Calculated properties

Compound & Space group & Functional & Remark & Energy of mixing ΔE_mix (reference states: BaFI and BaFCl, both in space group P4/nmm) [meV/atom] \\
\hline
Ba4 Cl1 F4 I3 & I4mm, no. 107 & DFT (PBE) & doubtful: it includes the strain energy of another functional's geometry & 13.33 \\